Formula; Symmetry; Case; Functional; Remark; Result
titanium tungsten aluminum carbide (Ti₃W₃Al₂C₄); P3m1, trigonal; -; optB86b-vdW; -; density of electronic states g(E) within roughly 0.4 eV on either side of the Fermi level 0.387 states/eV per atom
CrZrHfN3; P3m1; on the lattice of CrTiHfN3; DFT-PBE; -; "density of electronic states g(E) within roughly 0.4 eV on either side of the Fermi level 0.249 states/eV per atom; largest on-site spin moment 2.105 μB"
iron gallium boride (Fe₃GaB); Pm3̄m, cubic; spins ferromagnetic; PW91; -; "density of electronic states g(E) within roughly 0.4 eV on either side of the Fermi level 0.908 states/eV per atom; near-EF spin polarization -50.70 %; largest on-site spin moment 1.514 μB"
intermetallic MnFeNi₂; Pmmm, orthorhombic; -; DFT (r2SCAN); -; "density of electronic states g(E) within roughly 0.4 eV on either side of the Fermi level 0.570 states/eV per atom; largest on-site spin moment 3.467 μB"
Ga₂AlN₂As; P3m1, trigonal; on the lattice of Ga2AlN2P; DFT-PBEsol; -; density of electronic states g(E) within roughly 0.4 eV on either side of the Fermi level 0.113 states/eV per atom
intermetallic Mg₁₀ZnPb; P6̄2m, hexagonal; +1.5% biaxial strain in the (0001) plane; DFT-PBEsol; -; "density of electronic states g(E) within roughly 0.4 eV on either side of the Fermi level 0.385 states/eV per atom; elastic strain energy 1.690 meV/atom; avg. in-plane stress (+ = tension) 1.018 GPa"
thorium boride (ThB₁₂); Fm3̄m, cubic; -; DFT-PBEsol; -; density of electronic states g(E) within roughly 0.4 eV on either side of the Fermi level 0.129 states/eV per atom
W2C; Pbcn; +0.8% uniaxial strain along [001]; DFT-PBEsol; -; "density of electronic states g(E) within roughly 0.4 eV on either side of the Fermi level 0.469 states/eV per atom; elastic strain energy 0.967 meV/atom; uniaxial tensile stress (negative in compression) 3.285 GPa"
intermetallic GaTa; Cmmm, orthorhombic; -; revPBE; -; density of electronic states g(E) within roughly 0.4 eV on either side of the Fermi level 0.434 states/eV per atom
Hf7CN6; R-3m; +2% biaxial strain in the (0001) plane, other dimensions held; DFT-PBEsol; -; "density of electronic states g(E) within roughly 0.4 eV on either side of the Fermi level 0.292 states/eV per atom; elastic strain energy 17.79 meV/atom; avg. in-plane stress (+ = tension) 12.07 GPa"
Hf2NbTi3C6; C2/m; -3.6% biaxial strain in the (001) plane, other dimensions held; WC; -; density of electronic states g(E) within roughly 0.4 eV on either side of the Fermi level 0.209 states/eV per atom
ScNi6AsP3; P-6m2; -1.2% uniaxial strain along [0001]; rev-vdW-DF2; -; "density of electronic states g(E) within roughly 0.4 eV on either side of the Fermi level 0.550 states/eV per atom; elastic strain energy 1.028 meV/atom; uniaxial tensile stress (negative in compression) -1.999 GPa"
ordered Ta₀.₅Nb₀.₅MoS₄; Pm, monoclinic; -1.2% uniaxial strain along [010]; GFN1-xTB (tight binding); -; "density of electronic states g(E) within roughly 0.4 eV on either side of the Fermi level 0.566 states/eV per atom; elastic strain energy 0.954 meV/atom; uniaxial tensile stress (negative in compression) -1.863 GPa"
ZnNi2O4; Fd-3m; -; DFT-PBEsol; -; "density of electronic states g(E) within roughly 0.4 eV on either side of the Fermi level 0.537 states/eV per atom; near-EF spin polarization 81.11 %; largest on-site spin moment 0.748 μB"
cobalt nickel silicide (CoNiSi₄); R3̄m, rhombohedral; +2% uniaxial strain along [11-20]; DFT (LDA); -; density of electronic states g(E) within roughly 0.4 eV on either side of the Fermi level 0.219 states/eV per atom
tungsten rhenium oxide (WRe₃O₁₂); Pmm2, orthorhombic; -; r2SCAN+rVV10; doubtful; density of electronic states g(E) within roughly 0.4 eV on either side of the Fermi level 0.316 states/eV per atom
Ga₆SbBi₅; Pmm2, orthorhombic; +2.4% uniaxial strain along [100], other dimensions held; DFT (LDA); -; density of electronic states g(E) within roughly 0.4 eV on either side of the Fermi level 0.115 states/eV per atom
LaThW2B8; Amm2; +0.75% biaxial strain in the (001) plane; DFT-PBEsol; -; "density of electronic states g(E) within roughly 0.4 eV on either side of the Fermi level 0.244 states/eV per atom; elastic strain energy 2.095 meV/atom; avg. in-plane stress (+ = tension) 3.817 GPa"
cobalt niobium sulfide (CoNb₃S₆); P6₃22, hexagonal; +1.5% biaxial strain in the (0001) plane; DFT-PBEsol; -; "density of electronic states g(E) within roughly 0.4 eV on either side of the Fermi level 0.511 states/eV per atom; elastic strain energy 5.530 meV/atom; avg. in-plane stress (+ = tension) 3.796 GPa"
intermetallic TiPt₃Al₈; C222, orthorhombic; -; WC; -; density of electronic states g(E) within roughly 0.4 eV on either side of the Fermi level 0.480 states/eV per atom
Chevrel-phase Mo₆PbS₈; -; +1.5% biaxial strain in the (0001) plane; GFN1-xTB (tight binding); -; "density of electronic states g(E) within roughly 0.4 eV on either side of the Fermi level 0.633 states/eV per atom; elastic strain energy 4.132 meV/atom; avg. in-plane stress (+ = tension) 2.048 GPa"
rubidium osmium sulfide (RbOs₂S₆); Fd3̄m, cubic; on the lattice of CsOs2S6; DFT-PBE; -; density of electronic states g(E) within roughly 0.4 eV on either side of the Fermi level 0.979 states/eV per atom
tantalum titanium oxide (TaTiO₄); P4̄2₁m, tetragonal; -; DFT (LDA); doubtful; "density of electronic states g(E) within roughly 0.4 eV on either side of the Fermi level 0.528 states/eV per atom; near-EF spin polarization 16.27 %"
Fe5CdO8; F-43m; at 6 GPa; LAK; -; "density of electronic states g(E) within roughly 0.4 eV on either side of the Fermi level 0.318 states/eV per atom; near-EF spin polarization -50.34 %; largest on-site spin moment 4.003 μB"
hafnium vanadium carbide (HfV₄C₃); P6₃/mmc, hexagonal; -; DFT (r2SCAN); -; density of electronic states g(E) within roughly 0.4 eV on either side of the Fermi level 0.669 states/eV per atom
CaMgPt6O8; Pm-3; -; DFT (LDA); -; density of electronic states g(E) within roughly 0.4 eV on either side of the Fermi level 0.216 states/eV per atom
iron chloride (FeCl₂); C2/m, monoclinic; -; revPBE; "not the ground state; doubtful"; density of electronic states g(E) within roughly 0.4 eV on either side of the Fermi level 0.811 states/eV per atom
LiAg3Ir2O6; C2/m; -3% uniaxial strain along [010]; DFT-PBE; -; "density of electronic states g(E) within roughly 0.4 eV on either side of the Fermi level 0.477 states/eV per atom; near-EF spin polarization -40.33 %; largest on-site spin moment 0.622 μB; elastic strain energy 3.382 meV/atom; uniaxial tensile stress (negative in compression) -2.559 GPa"
Ta₂Zr₄CN₅; P3m1, trigonal; -; DFT-PBE; -; density of electronic states g(E) within roughly 0.4 eV on either side of the Fermi level 0.448 states/eV per atom
iron cobalt oxide (FeCoO₂); P2/m, monoclinic; -2.25% biaxial strain in the (100) plane, other dimensions held; DFT-PBEsol; doubtful: the average over energy may be far from the value at the Fermi level itself, and can even change the other way; density of electronic states g(E) within roughly 0.4 eV on either side of the Fermi level 0.544 states/eV per atom
yttrium vanadium arsenide (YVAs₂); P4/mmm, tetragonal; +1.5% biaxial strain in the (001) plane; DFT-PBEsol; -; "density of electronic states g(E) within roughly 0.4 eV on either side of the Fermi level 0.793 states/eV per atom; largest on-site spin moment 1.954 μB; elastic strain energy 6.321 meV/atom; avg. in-plane stress (+ = tension) 3.292 GPa"
ordered Hf₀.₃₇₅Ti₀.₆₂₅Si; Pm, monoclinic; +1.5% biaxial strain in the (001) plane, other dimensions held; DFT-PBE; doubtful: the average over energy may be far from the value at the Fermi level itself, and can even change the other way; density of electronic states g(E) within roughly 0.4 eV on either side of the Fermi level 0.412 states/eV per atom